Calculated properties

| formula | symmetry | case | functional | remark | result |
|---|---|---|---|---|---|
| ReAl12 | Im-3 | In substituting for Al, 2.08% In | DFT (r2SCAN) | - | a 7.507 angstrom; average distance from the dopant site to its 11 nearest neighbors 2.875 angstrom; relative change in mean atomic volume 1.044 % |
| (100) LaTaGe surface | P4/nmm, No. 129 | 6.1 Å slab | HSEsol | doubtful: it includes the strain energy of another functional's geometry | surface formation energy 1.8 J/m2 |
| Mo6PtGa | Pm-3, No. 200 | V_Ga×, 32 atoms/cell | MS-PBEl | - | density of electronic states g(E) within roughly 0.4 eV on either side of the Fermi level 0.786 states/eV per atom |
| AgIn5S4Se4 | P-42m, No. 111 | N_Se, 1 in every 8 substituted | r2SCAN+D3(BJ)-ATM | - | calculated width of the largest electronic gap close to E_F 0.374 eV; calculated gap between the highest occupied and lowest unoccupied levels 0.374 eV |
| Ba2Sr8Mg | C2/m, No. 12 | - | hybrid DFT (HSE06) | - | density of electronic states g(E) within roughly 0.4 eV on either side of the Fermi level 1.168 states/eV per atom |
| NbPt7 | C2/m | neutral Nb-on-Pt antisite (next to 2 Nb and 10 Pt), 32-atom cell, Pt-rich | DFT (PBEsol) | - | E_f 1.9 eV |
| Si2GeSn | P1 | neutral Cu interstitial, 32-atom cell, from the pure elements | hybrid DFT (HSE06) | doubtful: it includes the strain energy of another functional's geometry | E_f 1.2 eV |
| Zn7S5Se2 | Imm2, No. 44 | V_S× (site 3 of 3), 28-atom supercell, referenced to the pure elements | r2SCAN+D3(BJ)-ATM | - | E_f 4.2 eV |
| BaFeS2O8 | P-3, No. 147 | Fe_i×, 36 atoms/cell | r2SCAN+rVV10 | - | cell spin magnetic moment 16 μ_B; maximum local spin moment 3.553 μ_B |
| Mn2CoO6 | P-31m, No. 162 | nanosheet, thickness of 2 layers | DFT (r2SCAN) | - | electron affinity χ 7.7 eV |
| (100) HfVGa surface | P4/nmm, No. 129 | 5.5 Å slab | HISS | doubtful: it includes the strain energy of another functional's geometry | surface formation energy 2.5 J/m2 |
| ordered Ta0.75Nb0.25Mo | P4/mmm, No. 123 | Hf_Nb, 1 in every 4 substituted | r2SCAN+SOC | doubtful: it includes the strain energy of another functional's geometry | substitution energy E_sub 0.4 eV |
| SnSi3C2Ge2 | Fmm2, No. 42 | - | r2SCAN+SOC | - | density of electronic states g(E) within roughly 0.4 eV on either side of the Fermi level 0.237 states/eV per atom |
| ordered BaSe1.5S0.5 | P1, No. 1 | - | DFT (PBEsol) | - | bulk modulus B_0 37 GPa |
| SrPb3S4 | Cmmm, No. 65 | Cl_S (next to 5 Pb and 1 Sr), 1 in every 16 substituted | hybrid DFT (HSE06) | doubtful: it includes the strain energy of another functional's geometry | substitution energy E_sub 0.2 eV |
| (11-20) Ba2AgAuAs2 surface | P-6m2, No. 187 | 4.5 Å slab | hybrid DFT (HSE06) | - | calculated min. direct gap 1.247 eV |
| (100) CuIn2PSe2 surface | I-4m2, No. 119 | 10.3 Å slab | r2SCAN+SOC | - | surface formation energy 0.6 J/m2 |
| Bi2Ti2O7 | C2/m | (110) surface, 16.7 Å film | DFT-LDA | doubtful: it includes the strain energy of another functional's geometry | surface formation energy 0.8 J/m2 |
| Au2Ag2In | R3m, No. 160 | Au_Ag× (next to 9 Ag and 3 Au), 35-atom supercell, referenced to the pure elements | MACE-MPA-0 (machine-learned potential) | - | E_f -0.1 eV |
| LaFe2Si | R3m, No. 160 | - | hybrid DFT (HSE06) | - | density of electronic states g(E) within roughly 0.2 eV on either side of the Fermi level 0.581 states/eV per atom; spin polarization around the Fermi energy -34.91 %; maximum local spin moment 2.704 μ_B |
| Ag8Te23SI8 | P1, No. 1 | - | AM05 | - | calculated width of the largest electronic gap close to E_F 1.107 eV; calculated gap between the highest occupied and lowest unoccupied levels 1.107 eV |
| Ag2MoBr6 | - | Ag_Mo× in a sheet, 36 atoms/cell | DFT (r2SCAN) | - | geometric thickness (center to center of the outermost atoms) 3.408 angstrom; mean radial shift ⟨Δr⟩ of the defect's first neighbours (negative if inward) 0.200 angstrom; largest displacement magnitude among host-lattice atoms 0.444 angstrom |
| ordered Hf0.6Zr0.4N | Cm, No. 8 | V_N× (site 3 of 5), 30 atoms/cell | hybrid DFT (HSE06) | - | density of electronic states g(E) within roughly 0.4 eV on either side of the Fermi level 0.264 states/eV per atom |
| CsRbHOCl | Cm | (010) surface, 8.6 Å film | hybrid DFT (HSE06) | - | calculated band gap 4.1 eV |